Simulation summary

Crystal  Symmetry  System  measured  Functional  Theoretical minimum direct band gap [eV]
Pb₃STe₂  No. 164  (101̄0) face, film 7.8 angstroms in thickness  -  HSE03  0.971
BiGaO₃  No. 12  (001) face, film 20.7 angstroms in thickness  -  HSE06@PBE  3.025
zincblende indium nitride  -  (110) face, film 7.1 angstroms in thickness  bulk InN (zincblende, F-43m): band gap 0.61 eV (direct)  HSE06 hybrid DFT  1.378
HfSSe  No. 156  nanosheet, 5-layer  -  DFT (PBE)  1.411
In₄Se₃S  No. 8  nanosheet, 2-layer  -  HSE06@PBE  1.833
Ga₆TeSe₅  No. 8  nanosheet, 1L  -  DFT-LDA  1.781
AlInO₃  No. 161  (112̄0) face, film 10.3 angstroms in thickness  -  HSE06@PBE  3.379
In2Al3As4Sb  R3m  -  -  DFT (PBEsol)  0.285
Cd₂ZnS₂Se  No. 156  -  -  r2SCAN meta-GGA  1.494
GeSc₂Te₄  No. 119  (100) face, film 8.9 angstroms in thickness  -  DFT (PBE)  0.685
hexagonal diamond silicon  No. 194  (112̄0) face, 11.4 Å thick hydrogen-passivated film  bulk Si (phase not stated): smallest direct gap 3.4 eV (4 K)  PW91  1.611
SiCO₄  No. 9  (010) face, film 3.9 angstroms in thickness  -  PBE0@PBE  8.808